Simulation summary

At the PET-OMat-S (machine-learned potential) level, orthorhombic CsRb₃Pt₂Bi₄ (space group Amm2) shows a Debye temperature derived from elastic moduli of 74.03 K.
According to PET-MAD-S 1.6+D3(BJ) (machine-learned potential), cubic Rb₆TeSF₂ (space group Fm-3m) has a Debye temperature derived from elastic moduli of 195.7 K.
At the MACE-MPA-0 (machine-learned potential) level, tetragonal ordered InP₀.₈Sb₀.₂ (space group I-4) shows a Debye temperature derived from elastic moduli of 250.8 K.
According to r2SCAN, monoclinic La₂Ir₂Al₃ (space group C2/m) has a Debye temperature derived from elastic moduli of 270.6 K.
At the PBEsol level, monoclinic SrCu₃Ge₂ (space group C2/m) shows a Debye temperature derived from elastic moduli of 299.3 K.
At the PBEsol level, monoclinic BaAuBiSe₃ (space group P2₁/m) shows a Debye temperature derived from elastic moduli of 176.6 K.
According to PBEsol, V11Co (space group Immm) has a Debye temperature derived from elastic moduli of 391.9 K.
At the r2SCAN level, tetragonal V₂FeNiSn₂ (space group I-42d) shows a Debye temperature derived from elastic moduli of 366.2 K.
According to PBEsol, tetragonal Hf₄GaSi (space group I422) has a Debye temperature derived from elastic moduli of 328.2 K.
According to PET-OMat-S (machine-learned potential), tetragonal ordered Sn₀.₅Si₀.₅C₃ (space group I-4) has a Debye temperature derived from elastic moduli of 954.2 K.
At the MACE-MPA-0 (machine-learned potential) level, tetragonal Ti₅CuNi₂ (space group I4/mmm) shows a Debye temperature derived from elastic moduli of 348.8 K.
At the PET-OMat-S+D3(BJ) (machine-learned potential) level, Li2CuPS4 (space group Aem2) shows a Debye temperature derived from elastic moduli of 338.7 K.
According to PBEsol, monoclinic Sr₂ZnAl₃ (space group Cm) has a Debye temperature derived from elastic moduli of 342.0 K.
According to HSE06, CsRbOsO4 (space group I-4) has a Debye temperature derived from elastic moduli of 102.3 K.
According to PBEsol, monoclinic Ag₂CdSiSeTe₃ (space group Cm) has a Debye temperature derived from elastic moduli of 174.0 K.
According to PET-MAD-S 1.6 (machine-learned potential), monoclinic In₆NSb₃As₂ (space group Cm) has a Debye temperature derived from elastic moduli of 212.1 K.
According to Stillinger-Weber (force field), orthorhombic ordered CdSe₀.₁₂₅Te₀.₈₇₅ (space group Pmm2) has a Debye temperature derived from elastic moduli of 195.4 K.
According to r2SCAN, monoclinic MgAlGaSe₂Te₂ (space group C2) has a Debye temperature derived from elastic moduli of 223.0 K.
At the MACE-MPA-0 (machine-learned potential) level, BaSr2AlO (space group P4/mmm) shows a Debye temperature derived from elastic moduli of 274.9 K.
At the r2SCAN level, Ti4Au4Al3In (space group Imm2) shows a Debye temperature derived from elastic moduli of 316.8 K.
According to SevenNet-l3i5 (machine-learned potential), ScFe2GeC (space group Cmcm) has a Debye temperature derived from elastic moduli of 394.4 K.
According to PBEsol, Ca3Cu7Mg2 (space group R-3m) has a Debye temperature derived from elastic moduli of 284.5 K.
At the PET-MAD-S 1.6 (machine-learned potential) level, monoclinic Ag₂Zn₂InGa (space group Pm) shows a Debye temperature derived from elastic moduli of 157.7 K.
According to r2SCAN, Ti3Fe5RuGe3 (space group Imm2) has a Debye temperature derived from elastic moduli of 589.3 K.